At the r²SCAN level, substitutional silicon on the gallium site (Si_Ga) in CuAu-I ordered In0.5Ga0.5As (space group P-4m2, no. 115) (1 of 8 replaced) (remark: doubtful) shows an energy of substitution of 1.60 eV.
According to DFT-LDA, Ti substituting for Sb (site 1 of 2) in GeSb2S4 (space group R3m) (1 in 8) has an energy of substitution of -2.84 eV.
According to GGA-PBEsol, substitutional oxygen on the nitrogen site (O_N) (site 7 of 8) in ordered Ge0.5Si2.5N4 (space group Pm, no. 6) (1 of 16 replaced) has an energy of substitution of 0.95 eV.
At the MACE-MPA-0+D3(BJ) (machine-learned potential) level, substitutional phosphorus on the oxygen site (P_O) (next to 3 Sn) in HfSnO4 (space group P-3m1, no. 164) (1 of 16 replaced) shows an energy of substitution of 4.70 eV.